{"formula": "TaNb3P4", "sg": "Cm", "xc": "PET-OMAD-S (machine-learned potential)", "E_f [eV/atom]": -0.85}
{"formula": "InSnBi", "sg": "I4mm", "case": "(100) surface, 9.0 Å film", "xc": "HSEsol", "remark": "doubtful: it includes the strain energy of another functional's geometry", "specific surface energy [J/m²]": 0.46}
{"formula": "Ca2PbSnO6", "case": "thin (010)-oriented layer, about 12 Å thick (on the ordered crystal's own axes), with Se for the outermost O", "xc": "rMS-RPBEl", "computed smallest direct gap [eV]": 1.081}
{"formula": "Hf3TiIn", "sg": "Cmcm", "case": "(001) surface, 8.7 Å film", "xc": "DFT (PBEsol)", "specific surface energy [J/m²]": 1.77}